- Ag₂CrO₂, (10-10)-cut slab, roughly 10 Å in thickness, outermost Ag sites occupied by Cu: PBEsol mean nearest-neighbour (NN) spacing 2.013 Å, thickness between the outermost atoms 9.037 Å, d_NN between a substituted site and the rest of the film 1.898 Å
- Mg₄AgIn₅(110) surface (No. 123), film thickness 4.5 Å: r2SCAN mean nearest-neighbour (NN) spacing 3.044 Å, distance between the top and bottom atomic planes of the slab 2.477 Å, shortest nearest-neighbor distance 2.883 Å
- AgZnTe₂, (110)-cut slab, roughly 9 Å in thickness, outermost Te sites occupied by Se: PBEsol mean nearest-neighbour (NN) spacing 2.509 Å, thickness between the outermost atoms 7.164 Å, d_NN between a substituted site and the rest of the film 2.362 Å
- Cu2GaAsSe4 (I-42m), (100) surface, 5.7 Å film: r2SCAN mean nearest-neighbour (NN) spacing 2.309 Å, distance between the top and bottom atomic planes of the slab 5.960 Å, shortest nearest-neighbor distance 2.279 Å
- Nb₂Pt₃(001) surface (No. 71), film thickness 21.2 Å: r2SCAN mean nearest-neighbour (NN) spacing 2.766 Å, distance between the top and bottom atomic planes of the slab 19.78 Å, shortest nearest-neighbor distance 2.746 Å
- CaRhZn(010) surface (No. 62), film thickness 6.6 Å: r2SCAN mean nearest-neighbour (NN) spacing 2.623 Å, distance between the top and bottom atomic planes of the slab 4.881 Å, shortest nearest-neighbor distance 2.417 Å
- B2 ScCo(110) surface, film thickness 8.7 Å: r2SCAN mean nearest-neighbour (NN) spacing 2.644 Å, distance between the top and bottom atomic planes of the slab 6.608 Å, shortest nearest-neighbor distance 2.625 Å
- GeBiTe₃ (No. 162), 2D form, 1 monolayer: r2SCAN+D3(BJ) mean nearest-neighbour (NN) spacing 2.667 Å, thickness between the outermost atoms 4.032 Å, a-axis length 7.343 Å
- SrAu₂ZnSn(100) surface (No. 119), film thickness 8.8 Å: r2SCAN mean nearest-neighbour (NN) spacing 2.774 Å, distance between the top and bottom atomic planes of the slab 7.230 Å, shortest nearest-neighbor distance 2.574 Å
- Na2TaNbO6 (R3): r2SCAN (remark: doubtful: two programs disagree under PBEsol) mean nearest-neighbour (NN) spacing 2.005 Å
- FrSeO₂F(010) surface (No. 11), film thickness 13.2 Å: HSE06 mean nearest-neighbour (NN) spacing 1.968 Å, distance between the top and bottom atomic planes of the slab 12.35 Å, shortest nearest-neighbor distance 1.619 Å
- Ti₄In₃, (0001)-cut slab, ~12 Å thick ({0001} of the parent hexagonal lattice), outermost In replaced by Mg: PBEsol mean nearest-neighbour (NN) spacing 2.819 Å, thickness between the outermost atoms 9.764 Å, d_NN between a substituted site and the rest of the film 2.961 Å
- VMo₄Ir₅(101) surface (No. 123), film thickness 10.8 Å: r2SCAN mean nearest-neighbour (NN) spacing 2.617 Å, distance between the top and bottom atomic planes of the slab 10.14 Å, shortest nearest-neighbor distance 2.503 Å
- RhPdZnAl(110) surface (No. 99), film thickness 4.3 Å: r2SCAN mean nearest-neighbour (NN) spacing 2.533 Å, distance between the top and bottom atomic planes of the slab 2.272 Å, shortest nearest-neighbor distance 2.478 Å
- BaMnP₂Se₈(10-10) surface (No. 147), film thickness 15.8 Å: r2SCAN mean nearest-neighbour (NN) spacing 2.333 Å, distance between the top and bottom atomic planes of the slab 15.80 Å, shortest nearest-neighbor distance 2.134 Å
- NbNi2Al3 (P4/mmm), (110) surface, 4.0 Å film: r2SCAN mean nearest-neighbour (NN) spacing 2.464 Å, distance between the top and bottom atomic planes of the slab 2.236 Å, shortest nearest-neighbor distance 2.408 Å
- Sc₂S₃(001) surface (No. 70), film thickness 10.9 Å: HSE06 mean nearest-neighbour (NN) spacing 2.492 Å, distance between the top and bottom atomic planes of the slab 9.176 Å, shortest nearest-neighbor distance 2.428 Å
- YNi2CuGa4 (R-3m), (11-20) surface, 4.1 Å film: r2SCAN mean nearest-neighbour (NN) spacing 2.465 Å, distance between the top and bottom atomic planes of the slab 2.355 Å, shortest nearest-neighbor distance 2.384 Å
- Cd₃ZnSTe₃(11-20) surface (No. 160), film thickness 6.6 Å: HSE06 mean nearest-neighbour (NN) spacing 2.618 Å, distance between the top and bottom atomic planes of the slab 5.023 Å, shortest nearest-neighbor distance 2.467 Å
- Mn₃Fe₄(110) surface (No. 12), film thickness 3.8 Å: PBEsol (remark: doubtful) mean nearest-neighbour (NN) spacing 2.330 Å, distance between the top and bottom atomic planes of the slab 2.596 Å, shortest nearest-neighbor distance 2.294 Å
- SrPtZn, (10-10)-cut slab, film thickness ~12 Å, plane indexed on the ordered lattice, Ca replacing the outermost Sr atoms: PBEsol mean nearest-neighbour (NN) spacing 2.753 Å, thickness between the outermost atoms 11.15 Å, d_NN between a substituted site and the rest of the film 2.870 Å
- La₂NiSn₄(110) surface (No. 38), film thickness 4.8 Å: r2SCAN mean nearest-neighbour (NN) spacing 2.776 Å, distance between the top and bottom atomic planes of the slab 3.663 Å, shortest nearest-neighbor distance 2.494 Å
- HfSn₂Se₆ (No. 162), 2D form, thickness of 2 layers: HSE06+D3 mean nearest-neighbour (NN) spacing 2.692 Å, thickness between the outermost atoms 9.584 Å, average layer-to-layer distance 6.456 Å
- Nb2W2Mo3 (C2/m), (001) surface, 7.0 Å film: r2SCAN mean nearest-neighbour (NN) spacing 2.597 Å, distance between the top and bottom atomic planes of the slab 5.758 Å, shortest nearest-neighbor distance 2.520 Å
- MgVRu₂(110) surface (No. 123), film thickness 6.3 Å: r2SCAN mean nearest-neighbour (NN) spacing 2.522 Å, distance between the top and bottom atomic planes of the slab 4.795 Å, shortest nearest-neighbor distance 2.445 Å
- Hf5MoFe4 (P4/mmm), (110) surface, 6.6 Å film: r2SCAN mean nearest-neighbour (NN) spacing 2.713 Å, distance between the top and bottom atomic planes of the slab 4.639 Å, shortest nearest-neighbor distance 2.664 Å
- Hg3ZnTe4 (R3m), (11-20) surface, 6.8 Å film: r2SCAN mean nearest-neighbour (NN) spacing 2.724 Å, distance between the top and bottom atomic planes of the slab 5.083 Å, shortest nearest-neighbor distance 2.594 Å
- Sr2PdAg (Fm-3m), (110) surface, 5.3 Å film: r2SCAN mean nearest-neighbour (NN) spacing 2.991 Å, distance between the top and bottom atomic planes of the slab 3.047 Å, shortest nearest-neighbor distance 2.944 Å
- Nb₂BAs(11-20) surface (No. 194), film thickness 8.4 Å: r2SCAN mean nearest-neighbour (NN) spacing 2.310 Å, distance between the top and bottom atomic planes of the slab 7.274 Å, shortest nearest-neighbor distance 2.180 Å
- RhNi₃(111) surface (No. 221), film thickness 8.2 Å: PBEsol mean nearest-neighbour (NN) spacing 2.486 Å, distance between the top and bottom atomic planes of the slab 6.177 Å, shortest nearest-neighbor distance 2.478 Å
- WSi₃C₄(010) surface (No. 8), film thickness 7.7 Å: r2SCAN mean nearest-neighbour (NN) spacing 1.861 Å, distance between the top and bottom atomic planes of the slab 6.193 Å, shortest nearest-neighbor distance 1.780 Å
- Cd2SeTe (P4/nmm), (100) surface, 8.3 Å film: r2SCAN mean nearest-neighbour (NN) spacing 2.644 Å, distance between the top and bottom atomic planes of the slab 8.235 Å, shortest nearest-neighbor distance 2.579 Å